Q: What does WC give for ZnHf5 [P4/mmm]?
A: The V/N is 20.2 Å^3/atom.